Crystal; System; Method; Remark; log₁₀ of the forward rate constant k_f (s⁻¹) at 200 °C; log₁₀ of the forward rate constant k_f (s⁻¹) at 300 °C; log₁₀ of the forward rate constant k_f (s⁻¹) at 400 °C
Si3H8* → SiH3SiH2SiH2* + H* on F-precovered, Si-terminated Mo3Si(110) (14.8 F/nm²); supercell area of 1.35 nm²; harmonic transition-state theory on rev-vdW-DF2; "this method missed its lab check on clean surfaces' barriers; the surface itself rearranges; the layer rearranges into a lower form than its reference; it may split as it lands; the layer has a lower arrangement that the search missed; counts from the reactant's rearranged layer; the top may be too high, as its layer is in a higher form than the reactant's; may include a further rebuilding of the surface"; 5.8; 6.7; 7.3